First-principles data

We ran r²SCAN+rVV10 and r²SCAN on CdInPSe [R3m] and found that its average LO phonon energy is 32 meV. We ran r²SCAN+rVV10 and r²SCAN on Ag₂MgSnSe₄ [I4̄2m] and found that its average LO phonon energy is 27 meV. We ran r²SCAN+rVV10 and r²SCAN on CdInSbTe [R3m] and found that its average LO phonon energy is 21 meV. When BaLa2ZnO5 [I4/mcm] is calculated with r²SCAN, the average LO phonon energy is 55 meV.